First-principles data

derived from AMSET without the carriers' screening of phonons (r²SCAN's bands fitted to HSE06's, with spin-orbit coupling), and from the phonons' Boltzmann equation (r²SCAN+U) run on Ba3SrMo4O16 [No. 81], temperature: 900, bands: hse06, carriers: electrons, doping: 19 finished: n-type zT_max at 900 K with κ_lat extrapolated from 300 K = 0.065
DFT (r2SCAN) run on GdPd2Si [Pnma] finished: bulk modulus B = 132 GPa
anisotropic Eliashberg theory in r²SCAN run on hcp Mg [P63/mmc] finished: r2SCAN superconducting critical temperature from the anisotropic Eliashberg equations with any spin–orbit coupling (SOC) correction applied = 0.0 K
DFT (r2SCAN) run on TiCo5 [No. 65] finished: V/N = 11 Å³/atom
Boltzmann equation in r²SCAN+U run on CaV2O5 [No. 59] (remark: without scattering by spins) finished: ratio of κph along the most conductive direction to that along the least conductive (300 K, Boltzmann equation, r²SCAN+U) = 1.85, lattice thermal conductivity along the least conductive direction at 300 K (BTE, r2SCAN+U) = 4.34 W/m-K, average lattice thermal conductivity at 300 K (r2SCAN+U) = 6.37 W/m-K
AMSET without the carriers' screening of phonons (r²SCAN's bands fitted to HSE06's, with spin-orbit coupling) run on HgTeSe2 [No. 12] finished: polar optical phonon (POP) fraction of intrinsic electron scattering at 300 K = 94 %, n-type power factor anisotropy at 300 K (AMSET, best-axis peak over worst-axis value at the same doping) = 3.2, AMSET power factor at 300 K and optimal electron doping along the most favourable axis = 23.2 μW/(cm K²), electrical conductivity σ calculated with AMSET for 10¹⁹ cm⁻³ electron doping at 300 K = 144 S/cm, electron mobility at n = 10¹⁹ cm⁻³ and 300 K (AMSET) = 90 cm² V⁻¹ s⁻¹
hybrid DFT (HSE06) run on CaGa2Te4 [Cccm], temperature: 300 finished: largest principal value of the lattice thermal conductivity tensor at 300 K (HSE06, phonon BTE) = 1.77 W/m-K, Tr(κL)/3 of the isotope-pure crystal at 300 K from the phonon Boltzmann equation with HSE06 = 1.12 W/m-K, HSE06-BTE ratio of four-phonon to total scattering for heat-conducting modes at T = 300 K = 10.4 %, phonon MFP at 50% of cumulative κL at 300 K from the HSE06 Boltzmann transport equation = 13.4 nm, lattice thermal conductivity along the a axis at 300 K from the Boltzmann transport equation with HSE06 = 1.77 W/m-K, lattice contribution to the thermal conductivity along b at 300 K (Boltzmann transport, HSE06 hybrid functional) = 0.81 W/m-K
DFT (r2SCAN) run on Y2Rh3In [No. 166] finished: magnetic moment per atom = 0.0 μ_B/atom